Simulation summary

| Crystal | Symmetry | System | Theory | Remark | Result |
|---|---|---|---|---|---|
| amorphous SiO2 with 4.1 OH per nm² | - | reaction O-H* + Mo(NMe2)4 → O-Mo(NMe2)3* + HNMe2 (Mo(NMe2)4 = tetrakis(dimethylamido)molybdenum) at a full inhibitor layer of acetic acid (bound by AcOH + OH* → C2H3O2* + H2O; 3.4 per nm²), less one molecule per cell,, 1.45 nm² cell, gas at 10 Pa | transition-state theory on optB88-vdW//r2SCAN+rVV10 | not checked against measurements; one patch of a glass that a learned potential made; the slab has a lower form; with estimated vibrations | Arrhenius activation energy of desorption of the gaseous product (250 °C) 0.93 eV; log10 of the rate constant of desorption of the gaseous product in s⁻¹ (250 °C) 10.0 |
| amorphous oxide with a metal composition of In:Ga:Zn = 1:1:2 | - | O atom (bonded to 2 In, 1 Ga and 1 Zn at 1.99 to 2.20 Å), sample 6, generated by quenching, no defect introduced | r2SCAN with semicore states | such values missed their lab check; a learned potential made the glass | quadrupole coupling C_Q of ¹⁷O -2.73 MHz |
| amorphous InGaZnO<sub>4</sub> with a low mass density of 5.53 g cm⁻³ | - | O atom (neighbours Zn at 2.00 Å (which has 4 O), Zn at 2.15 Å (3 O), In at 2.15 Å (5 O), In at 2.25 Å (5 O); 2.05 Å from the defect) at an O vacancy holding one H (charge -1; as H on metal; the missing O was bonded to 2 In and 1 Zn; nearest metals In at 2.0 Å, In at 2.1 Å, Zn at 2.7 Å, Zn at 3.5 Å and In at 3.6 Å) | DFT-r2SCAN | not checked against measurements; a learned potential made the glass; it may ionize in a larger cell; metals trap two of the electrons, and in HSE06 such forms are almost never as stable as charge +1; without the cell's charged background, about 0.2 eV higher per unit of positive charge; with the core hole its sign may differ | initial-state O 1s binding-energy shift (relative to its element's mean in the defect-free film) -0.38 eV; initial-state O 1s binding-energy shift (relative to the same atom without the defect) -0.46 eV |
| Ru(CH3C(O)CHC(CH2)O)(acac)2 adsorbed on Ru(10-15) | - | acac: acetylacetonate | rev-vdW-DF2 | this method missed its lab check | formation energy (against Ru(s), CH4(g), H2O(g) and H2(g)) 11.29 eV |
| bare CoSi2(111), ending in a Si-Co-Si trilayer | - | surface Co atom (bonded to 7 Si, and to C of the adsorbate; 0.3 Å below the adsorbate-free surface's top heavy atom) beside intact adsorbed CO, coverage 0.91 per nm² | r2SCAN+rVV10 | - | shortest bond length Co-Si 2.30 Å; longest bond length Co-Si 2.56 Å; bond length Co-C (to the adsorbate) 1.74 Å |
| amorphous HfO<sub>2</sub> with 6.7×10¹⁴ OH/cm² | - | reaction [C4H9O3P]H* + Hf(NMe2)4 → [C4H9O3P]Hf(NMe2)3* + HNMe2 (Hf(NMe2)4 = tetrakis(dimethylamido)hafnium) at a full inhibitor layer of butylphosphonic acid (bound by BuPO3H2 + OH* → PC4H10O3* + H2O; 3.3 per nm²), less one molecule per cell,, supercell area of 1.19 nm² | HSE06-D3(BJ)//r2SCAN+rVV10 | not checked against measurements; one patch of a glass that a learned potential made | reaction energy (from the separated reactants to the adsorbed products) -2.00 eV; reaction energy (from the separated reactants to the separated products) -1.13 eV |
| a-AlN | - | reaction Al-N + NH3 → Al-NH2 + H-N of one molecule with one Al-N bond, at one 1.86 Å bond picked for a low product, with the attacked Al bonded to 4 N, and the leaving N to 4 Al at angles of 94°, 101° and 139° to the bond | r2SCAN+rVV10 | a learned potential made the glass | calculated gap of the cell at Γ (before the molecule comes) 2.92 eV; calculated gap of the cell at Γ (with the molecule beside it, before it reacts) 3.23 eV |
| the reaction AlH3F* → AlH3* + F* on Al-terminated Al3Ti(110) | - | - | r2SCAN+rVV10//rev-vdW-DF2 | the same calculation in rev-vdW-DF2 missed its lab check | activation barrier from the adsorbed reactant 0.49 eV |
| CaSi | Cmcm | Ca<sub>i</sub>, in an interstitial hole (non-split), lowest formation energy among the sites found | DFT-r2SCAN | - | relaxation volume (96-site supercell) 22.3 Å³; Bader charge of the interstitial Ca atom 0.99 e |
| β-Si<sub>3</sub>N<sub>4</sub>(0001) with 6.0 NH<sub>2</sub>/nm² and 6.0 NH/nm² | - | loss peak (mostly the bend of NH bonded to two Si) in the infrared difference spectrum (after less before, reacting groups only, field normal to the surface, 20 cm-1 line width) of the step Mo(CO)6 → Mo(CO)5* + CO, simulation cell of 1.5 nm² | r2SCAN+rVV10 | not checked against measurements; the product may have lower forms | infrared intensity lost (per cell, as that of one line of the same height) 20 km/mol |
| gaseous H2O | - | name: water | PBE0-D3(BJ)//ωB97X-D3(BJ) | - | vertical ionization energy 12.58 eV |
| amorphous gallium zinc oxide with an atomic Ga:Zn ratio of 1:1 | - | O atom (bonded to 3 Ga; 2.85 Å from the defect) at interstitial H (charge +1; as a hydroxyl; nearest metals Ga at 2.4 Å, Ga at 2.6 Å, Zn at 2.6 Å, Zn at 2.6 Å and Zn at 2.6 Å) | DFT-r2SCAN | not checked against measurements; a learned potential made the glass; includes a lasting rearrangement of the glass; without the cell's charged background, about 0.2 eV higher per unit of positive charge; with the core hole its sign may differ | initial-state O 1s binding-energy shift (relative to its element's mean in the defect-free film) 0.30 eV; initial-state O 1s binding-energy shift (relative to the same atom without the defect) 0.04 eV |